Formula, Symmetry, Theory, Lowest q = 0 optical phonon frequency ν_opt (minus sign if imaginary) [cm-1]
RbCu3SSe, P3m1, DFT-PBEsol, 66.51